Simulation summary

Crystal & Symmetry & Theory & Result \\
\hline
Ni$_{2}$Rh$_{3}$ & C2/m & PBEsol & elastic Debye temperature 482.8 K \\
Ga$_{2}$ZnY & P4/mmm & HSE06 & elastic Debye temperature 366.1 K \\
CuAuCa$_{2}$ & P4/mmm & PBEsol & elastic Debye temperature 223.5 K \\
Ag$_{2}$Ge$_{4}$Sb$_{5}$As & Cm & PBEsol & elastic Debye temperature 199.8 K \\
HfZr3N4 & Pmmm & PBEsol & elastic Debye temperature 624.3 K \\
Fr2NbSeICl4 & I4mm & PBEsol & elastic Debye temperature 105.9 K; hole mass (harmonic mean over directions) 0.932 m_e \\
Al$_{5}$InN$_{6}$ & R3 & r2SCAN & elastic Debye temperature 782.2 K \\
Pb$_{2}$BaBr$_{5}$Cl & Cm & PBEsol & elastic Debye temperature 117.9 K \\
SrBaK$_{2}$I$_{6}$ & R3 & PBEsol & elastic Debye temperature 90.54 K \\
PtSnSe$_{4}$ & Imma & PBEsol & elastic Debye temperature 204.4 K \\
Cu$_{2}$SrBa & P4/mmm & PBEsol & elastic Debye temperature 192.2 K \\
Sn$_{3}$PtS$_{8}$ & R-3m & PBEsol & elastic Debye temperature 279.3 K \\
PbSn$_{5}$SiO$_{8}$ & Imm2 & MACE-MPA-0+D3(BJ) (machine-learned potential) & elastic Debye temperature 173.1 K \\
AlGaSc & P-6m2 & PBEsol & elastic Debye temperature 489.5 K \\
Pd$_{5}$NiTa$_{4}$ & Cmmm & PBEsol & elastic Debye temperature 315.9 K \\
Cu2In2SeSTe2 & No. 5 & PET-MAD-S 1.6+D3(BJ) (machine-learned potential) & elastic Debye temperature 211.3 K \\
HgLaMg$_{2}$P$_{3}$ & P6$_{3}$/mmc & HSE06 & elastic Debye temperature 312.7 K \\
InAg$_{3}$Sr$_{2}$ & Cm & PBEsol & elastic Debye temperature 176.6 K \\
indium niobate & Cmcm & PBEsol & elastic Debye temperature 350.5 K \\
Al$_{4}$In$_{2}$Ag$_{5}$LiSe$_{12}$ & I-4 & MACE-MPA-0 (machine-learned potential) & elastic Debye temperature 195.1 K \\
AlPt$_{5}$ & Cmmm & PBEsol & elastic Debye temperature 292.8 K \\
SnGa$_{3}$CN$_{3}$ & Pm & PET-OMat-S (machine-learned potential) & elastic Debye temperature 566.2 K \\
Zr2Ir2BiSb & No. 115 & LDA & elastic Debye temperature 292.9 K \\
AlMgY$_{2}$ & P4/mmm & PBEsol & elastic Debye temperature 330.3 K \\
Ga$_{4}$AsSb$_{3}$ & P-4m2 & r2SCAN & elastic Debye temperature 285.0 K \\
ScGaRb$_{2}$O$_{4}$ & P2/m & PBEsol & elastic Debye temperature 454.1 K \\
CsTe & Pbam & r2SCAN & elastic Debye temperature 120.9 K \\
AlGa$_{5}$InP$_{7}$ & R3m & PBEsol & elastic Debye temperature 412.5 K; hole mass (harmonic mean over directions) 0.323 m_e \\
Ga$_{3}$BP$_{3}$Sb & P3m1 & PBEsol & elastic Debye temperature 330.4 K \\
TiGe$_{3}$C$_{4}$ & R3m & PBEsol & elastic Debye temperature 615.5 K \\
Pt$_{3}$Ta & P4/mmm & PBEsol & elastic Debye temperature 296.9 K \\
AuKO & I4/mmm & HISS & elastic Debye temperature 186.1 K \\